Computed values

At the r²SCAN level, the (101) surface of Pd2Ag (space group I4/mmm) (ending in half a plane of Ag over Pd) shows a surface energy γ of 1.5 J/m^2.
At the r2SCAN+rVV10 level, a (001)-oriented surface of C6H2Cl3OTl (space group C2/c, monoclinic) (top layer H, then Cl) shows an out-of-plane displacement of outer hydrogen atoms (positive away from the slab centre) of 0.07 Å.
According to r2SCAN+rVV10, a (010)-oriented surface of AsOF (space group Cc, monoclinic) (top layer AsF, then O) has an out-of-plane displacement of outer arsenic atoms (positive away from the slab centre) of 0.02 Å and an out-of-plane displacement of outer fluorine atoms (positive away from the slab centre) of 0.05 Å.
At the r2SCAN with HSE06 band edges level, a S-site vacancy in In5RbS8 (space group C2/m, monoclinic) (site 4i at 0.33 0 0.02) shows a number of unpaired electrons in the +2 charge state of 0.00, a number of unpaired electrons in the +1 charge state of 1 and a number of unpaired electrons in the 0 charge state of 0.00.